Simulation summary

Formula, Symmetry, Functional, Result
hexagonal K2Cu3S3, #189, "phonons alone in r²SCAN, at 300 K", electron mean free path λ at 300 K (r2SCAN) 13.1 nm
KAlWO5, Cc, r²SCAN, enthalpy of formation -2.6 eV atom⁻¹
tetragonal Ba2OTe, #122, r²SCANh, enthalpy of formation -2.4 eV atom⁻¹
rhombohedral Na4CdSb2, #166, r²SCAN, ion-clamped dielectric constant 6.12